Computed values

Crystal & Space group & Case & Theory & Remark & Result \\
\hline
AgGa4AlSe8 & P-42m & - & HSE06 & - & calculated lowest direct band-gap energy E_dir 1.718 eV \\
Rb₃SbSe₄ & I4̄3m, no. 217 & - & BEEF-vdW & - & calculated bandgap 1.52 eV \\
monoclinic WO₃ & P2₁/c, no. 14 & uniaxial [010] strain of +2% & PBEsol & doubtful: the cells may differ in a second way, such as a distortion that only some of them made, so their differences needn't come from the stated change & strain energy 1.627 meV atom⁻¹; uniaxial stress (tension positive) 1.434 GPa \\
CBrN & Pmmn, no. 59 & 8 GPa & HSE06+D3 & - & softest optical mode frequency at q = 0 (negative if unstable) 90.84 cm-1 \\
KBrF₂ & P6₃/mmc, no. 194 & keeping the RbBrF₂ lattice & BLYP & doubtful: it relaxed to a cell whose proportions differ from the given one's by over 8% & softest optical mode frequency at q = 0 (negative if unstable) 23.56 cm-1 \\
Cd₃Al₂Te₆ & R3, no. 146 & - & r²SCAN & - & formation energy from the elements -0.55 eV atom⁻¹ \\
Ba₂SrTl₂AsP₃ & Cm, no. 8 & - & r²SCAN & - & DOS near EF (about ±0.2 eV) 0.061 states/eV per atom \\
Cd₂Mg₃S₂Te₃ & R3m, no. 160 & (0001) biaxial strain, ε = +1% & r²SCAN & - & softest optical mode frequency at q = 0 (negative if unstable) 24.83 cm-1 \\
SrYCuS₃ & Cmcm, no. 63 & - & LDA & - & hole effective mass (harmonic mean over directions) 0.535 mₑ \\
HfSn3Zr4N2 & Fmmm & - & HISS & - & DOS near EF (about ±0.2 eV) 0.557 states/eV per atom \\
SnGeO₃ & R3m, no. 160 & - & PBEsol & - & formation energy from the elements -1.41 eV atom⁻¹ \\
HgZn₄Te₅ & Imm2, no. 44 & - & PBEsol & doubtful & ε(0) 13.5 \\